First-principles data

When the aqueous oxidation of the Si-Si bond of SiF3-SiH2CH3 (a cluster model of carbon-doped silicon) by peracetic acid (reactants plus 3 explicit H2O, etchant conc. 1 M, multistep oxidative route) is calculated with PBE0-D3(BJ)/SMD//B3LYP-D4 (remark: this method missed its lab check), the ΔGRC relative to isolated reactants (T = 25 °C) is 29.3 kJ/mol, the G(TS1) − G(separated reactants) for Si–O bond formation with H transfer at 25 °C is 39.9 kJ/mol, the Gibbs free energy change for forming the intermediate adduct from the separated reactants at 25 °C is 32.8 kJ/mol, the free energy of the second transition state (Si–O bond forming, Si–Si and O–O bonds breaking, hydrogen transfer) with respect to the isolated reactants at 25 °C is 44.2 kJ/mol and the Gibbs free energy change from the separated reactants to the product complex at 25 °C is -506.3 kJ/mol.

We ran LC-ωPBE-D3(BJ)/SMD//B3LYP-D4 on the Si-Si bond-breaking attack of HF2⁻(aq) on the Si(OH)3-SiH2F cluster model of silicon (3 additional explicit water molecules, 1 M etchant, associative mechanism) (remark: this method missed its lab check) and found that its ΔGRC relative to isolated reactants (T = 25 °C) is 14.7 kJ/mol, its ΔG_TS1 relative to the sum of the isolated reactants (Si–F bond making, T = 25 °C) is 46.5 kJ/mol, its free energy of intermediate 1 (adduct) at 25 °C with respect to the separated reactants is 26.0 kJ/mol, its Gibbs energy change from the separated reactants to transition state 2 (Si–Si bond scission) at 25 °C is 80.0 kJ/mol, its Gibbs free energy of the second intermediate (bond cleaved, new group on the central atom) relative to the separated reactants at 25 °C is 52.2 kJ/mol and its Gibbs free energy change at 25 °C from the isolated reactants to the third transition state (transfer of hydrogen) is 50.8 kJ/mol.

We ran PBE0-D3(BJ)/SMD//B3LYP-D4 on Si-Ge bond oxidation by H2O2 + HCl in water (SiGe, cluster model Si(OH)3-GeH3) (1 mol dm⁻³ preassociated etchant, 3 further water molecules treated explicitly, oxidation in more than one elementary step) (remark: this method missed its lab check) and found that its ΔGRC relative to isolated reactants (T = 25 °C) is 8.9 kJ/mol, its first transition-state Gibbs energy referenced to infinitely separated reactants (silicon–oxygen bond formation and 2 hydrogen transfers, 25 °C) is 58.7 kJ/mol, its Gibbs free energy change for forming the intermediate adduct from the separated reactants at 25 °C is 53.6 kJ/mol, its ΔG‡ of TS2 measured from the separated reactants at 25 °C (Ge–O formation with Si–Ge and O–O scission and H transfer) is 75.3 kJ/mol and its Gibbs free energy change from the separated reactants to the product complex at 25 °C is -457.4 kJ/mol.

When the aqueous cleavage of the Zr-O bond of Zr(OH)3-OZr(OH)3 (a cluster model of ZrO2) by water (2 further explicit waters, in pure water, hydrolysis) is calculated with ωB97M-V/C-PCM//B3LYP-D4 (remark: this method missed its lab check; includes the metal's uptake of water; the metal may hold too few waters; forms with a further bridge, which can be much lower, were left out), the ΔGRC relative to isolated reactants (T = 25 °C) is -104.1 kJ/mol and the Gibbs free energy change from the separated reactants to the product complex at 25 °C is -39.7 kJ/mol.

When the aqueous cleavage of the Si-O bond of Si(OH)3-OH by acid hydrolysis with H3O⁺ (1 further explicit water, etchant at 1 mol/L, associative path) is calculated with DLPNO-CCSD(T)/CBS//B3LYP-D4 plus ωB97M-V/SMD solvation (remark: this method missed its lab check; with so few waters the separated reactants lie too high, so the etchant seems too reactive), the ΔGRC relative to isolated reactants (T = 25 °C) is 22.5 kJ/mol, the Gibbs free energy change for forming the intermediate adduct from the separated reactants at 25 °C is 56.5 kJ/mol and the Gibbs free energy change from the separated reactants to the product complex at 25 °C is 22.5 kJ/mol.

We ran ωB97M-V/SMD//B3LYP-D4 on the aqueous cleavage of the Si-N bond of Si(NHSiH3)F2-NHSiH3 (a cluster model of silicon nitride) by HO2⁻ (keeping its O-O bond) (3 further explicit waters, etchant at 1 mol/L, associative path) (remark: this method missed its lab check) and found that its ΔGRC relative to isolated reactants (T = 25 °C) is 17.5 kJ/mol, its ΔG_TS1 relative to the sum of the isolated reactants (Si–O bond making, T = 25 °C) is 27.0 kJ/mol, its free energy of intermediate 1 (adduct) at 25 °C with respect to the separated reactants is -30.7 kJ/mol, its G(INT2, adduct) − G(separated reactants) at 25 °C is 4.5 kJ/mol, its free energy of the third transition state (Si-N bond breaking) with respect to the isolated reactants at 25 °C is 15.7 kJ/mol and its Gibbs free energy change from the separated reactants to the product complex at 25 °C is -56.3 kJ/mol.

We ran ωB97M-V/C-PCM//B3LYP-D4 on hydrolysis by water of the Si-Si bond of SiF3-SiF3 in aqueous solution (cluster model of silicon) (associative pathway in pure water, 3 extra explicit H2O) (remark: this method missed its lab check) and found that its ΔGRC relative to isolated reactants (T = 25 °C) is -10.3 kJ/mol, its Gibbs energy of the first transition state relative to the separated reactants (2 Si-O bonds form, 25 °C) is -4.0 kJ/mol, its free energy of intermediate 1 (adduct) at 25 °C with respect to the separated reactants is -21.7 kJ/mol, its ΔG_TS2 (Si-O breaking + H transfer, T = 25 °C, relative to the free reactants) is 0.1 kJ/mol, its G(INT2, adduct) − G(separated reactants) at 25 °C is -11.6 kJ/mol and its TS3 Gibbs energy relative to the reactant asymptote, Si-Si bond rupture, 25 °C is 36.4 kJ/mol.

We ran PBE0-D3(BJ)/SMD//B3LYP-D4 on the aqueous cleavage of the Si-N bond of Si(SiH3)2(NH2)-NHSiH3 (a cluster model of silicon-rich nitride) by HF with H3O⁺ (extra explicit H2O: 3, etchant: 1 mol/L, preassociated, mechanism: associative) (remark: this method missed its lab check) and found that its ΔGRC relative to isolated reactants (T = 25 °C) is -25.7 kJ/mol, its first transition-state Gibbs energy referenced to infinitely separated reactants (silicon–fluorine bond formation and 2 hydrogen transfers, 25 °C) is -6.9 kJ/mol, its free energy of intermediate 1 (adduct) at 25 °C with respect to the separated reactants is -39.8 kJ/mol, its relative free energy of the second transition structure (H transfer) at 25 °C, with the sum of the isolated reactants set to zero is -39.1 kJ/mol, its G(INT2, adduct) − G(separated reactants) at 25 °C is -50.1 kJ/mol and its Gibbs free energy change from the separated reactants to the product complex at 25 °C is -87.0 kJ/mol.

We ran PBE0-D3(BJ)/SMD//B3LYP-D4 on Si-O bond breaking by H3PO4(aq) in SiO2 modeled as a SiF3-OSiH3 cluster (1 additional explicit water molecule(s), etchant 1 mol/L, associative pathway) (remark: this method missed its lab check) and found that its ΔGRC relative to isolated reactants (T = 25 °C) is 26.1 kJ/mol, its free energy of intermediate 1 (adduct) at 25 °C with respect to the separated reactants is 16.5 kJ/mol, its relative free energy of TS2 at 25 °C (Si-O bond formation, separated reactants taken as zero) is 48.3 kJ/mol, its G(INT2, adduct) − G(separated reactants) at 25 °C is 40.5 kJ/mol, its Gibbs energy of the third reaction intermediate (adduct) minus the summed Gibbs energies of the individual reactants at 25 °C is 43.1 kJ/mol and its ΔG_TS4 relative to the sum of the isolated reactants (H transfer, T = 25 °C) is 49.5 kJ/mol.

When Ge–Ge bond rupture on OH⁻ attack in aqueous medium (germanium represented by the cluster GeH2(GeH3)–GeH3) (explicit solvation by 4 extra waters, 1 molar etchant, direct channel, not via an adduct) is calculated with r2SCAN-D4/SMD//B3LYP-D4 (remark: this method missed its lab check), the ΔGRC relative to isolated reactants (T = 25 °C) is 26.7 kJ/mol, the Gibbs free energy of the first transition state (Ge-O bond formation and Ge-Ge bond cleavage) relative to the separated reactants at 25 °C is 99.1 kJ/mol, the intermediate free energy referenced to the free reactants (bond broken, entering group bonded to the centre, 25 °C) is 86.9 kJ/mol, the relative free energy of the second transition structure (H transfer) at 25 °C, with the sum of the isolated reactants set to zero is 95.0 kJ/mol and the Gibbs free energy change from the separated reactants to the product complex at 25 °C is 34.3 kJ/mol.

When the aqueous-phase hydrolysis of the Si-O linkage by H3O⁺ in the Si(OSiH3)F2-OSiH3 cluster representing SiO2 (6 additional explicit water molecules, 1 M etchant, associative mechanism) is calculated with r2SCAN-D4/SMD//B3LYP-D4 (remark: this method missed its lab check; probably too high, as the hydronium must stay beside the bond), the ΔGRC relative to isolated reactants (T = 25 °C) is 29.6 kJ/mol, the ΔG_TS1 relative to the sum of the isolated reactants (Si–O bond making, T = 25 °C) is 56.1 kJ/mol, the free energy of intermediate 1 (adduct) at 25 °C with respect to the separated reactants is 39.0 kJ/mol, the relative free energy of the second transition structure (H transfer) at 25 °C, with the sum of the isolated reactants set to zero is 37.9 kJ/mol, the G(INT2, adduct) − G(separated reactants) at 25 °C is 37.9 kJ/mol and the Gibbs free energy change at 25 °C from the isolated reactants to the third transition state (transfer of hydrogen) is 47.3 kJ/mol.

When aqueous-phase scission of the germanium–silicon bond in Ge(SiH3)(OH)2-SiH3 (a molecular model for SiGe) by the OH⁻ ion (6 additional explicit water molecules, 1 M etchant, associative mechanism) is calculated with ωB97M-V/SMD//B3LYP-D4 (remark: this method missed its lab check), the ΔGRC relative to isolated reactants (T = 25 °C) is 2.4 kJ/mol, the first transition-state Gibbs energy referenced to infinitely separated reactants (germanium–oxygen bond formation and 2 hydrogen transfers, 25 °C) is 26.5 kJ/mol, the free energy of intermediate 1 (adduct) at 25 °C with respect to the separated reactants is 17.4 kJ/mol, the Gibbs free energy of TS2 (Ge–Si bond cleavage) relative to the separated reactants at 25 °C is 68.3 kJ/mol, the Gibbs free energy of the second intermediate (bond cleaved, new group on the central atom) relative to the separated reactants at 25 °C is 59.3 kJ/mol and the Gibbs free energy change at 25 °C from the isolated reactants to the third transition state (transfer of hydrogen) is 69.6 kJ/mol.

When the aqueous oxidation of the Si-Si bond of SiH(OSiH3)(SiH3)-SiH3 (a cluster model of silicon's native oxide) by ClO⁻ (3 further explicit waters, etchant at 1 mol/L, one-step oxidation) is calculated with ωB97M-V/SMD//B3LYP-D4 (remark: this method missed its lab check), the ΔGRC relative to isolated reactants (T = 25 °C) is 32.7 kJ/mol, the Gibbs energy of the transition state relative to the separated reactants (2 Si-O bonds form, Si-Si breaks and O-Cl breaks, 25 °C) is 43.0 kJ/mol and the Gibbs free energy change from the separated reactants to the product complex at 25 °C is -470.8 kJ/mol.

When the aqueous cleavage of the Si-O bond of Si(OH)2-O in the ring Si(OH)2O(SiH2O)2 (a cluster model of strained SiO2) by HF with H3PO4 (3 further explicit waters, etchant at 1 mol/L, its parts already together, associative path) is calculated with ωB97M-V/SMD//B3LYP-D4 (remark: this method missed its lab check), the ΔGRC relative to isolated reactants (T = 25 °C) is 32.8 kJ/mol, the ΔG_TS1 relative to the sum of the isolated reactants (Si–F bond making, T = 25 °C) is 52.4 kJ/mol, the Gibbs free energy change for forming the intermediate adduct from the separated reactants at 25 °C is 34.3 kJ/mol, the ΔG_TS2 (Si-O breaking + H transfer, T = 25 °C, relative to the free reactants) is 43.6 kJ/mol and the Gibbs free energy change from the separated reactants to the product complex at 25 °C is -6.3 kJ/mol.

When W-O bond breaking by HF(aq) in WO3 modeled as a WO2(OH)-OWO2OH cluster (pathway with the entering group first bound to the metal, at 1 M etchant with 2 more explicit waters) is calculated with LC-ωPBE-D3(BJ)/SMD//B3LYP-D4 (remark: this method missed its lab check; includes the metal's uptake of water; the metal may hold too few waters; forms with a further bridge, which can be much lower, were left out), the ΔGRC relative to isolated reactants (T = 25 °C) is -9.1 kJ/mol, the G(TS1) − G(separated reactants) for W–F bond formation with H transfer at 25 °C is -2.5 kJ/mol, the Gibbs free energy of the first intermediate (bond intact, new non-water ligand on the metal) relative to the separated reactants at 25 °C is -41.3 kJ/mol, the G(TS2, 2 H transfers) − G(separated reactants) at 25 °C is 1.9 kJ/mol, the G(INT2) − G(separated reactants) at 25 °C (bond intact, new non-aqua ligand on the metal) is -28.3 kJ/mol and the Gibbs free energy change from the separated reactants to the product complex at 25 °C is -22.6 kJ/mol.

We ran ωB97M-V/SMD//B3LYP-D4 on aqueous-phase scission of the indium–arsenic bond in In(OH)2(H2O)-AsH2 (a molecular model for InAs) by the OH⁻ ion (no extra explicit H2O, [etchant] = 1 M, hydrolytic pathway) (remark: this method missed its lab check; includes the metal's uptake of water; the metal may hold too few waters; with so few waters the separated reactants lie too high, so the etchant seems too reactive) and found that its ΔGRC relative to isolated reactants (T = 25 °C) is -73.6 kJ/mol, its TS1 Gibbs energy minus the sum of the isolated reactant Gibbs energies (In-O formation, In-As scission, T = 25 °C) is 31.1 kJ/mol, its intermediate Gibbs energy measured from the separated reactants, with the bond broken and no new group other than water on the metal, 25 °C is 29.0 kJ/mol, its relative free energy of the second transition structure (H transfer) at 25 °C, with the sum of the isolated reactants set to zero is 31.0 kJ/mol and its Gibbs free energy change from the separated reactants to the product complex at 25 °C is -31.3 kJ/mol.